Simulation summary

Compound	Space group	Functional	Enthalpy of mixing ΔH_mix from the P63mc end members ZnO and MgO [meV atom⁻¹]
ZnMg2O3	Cmc21	r2SCAN	-4.992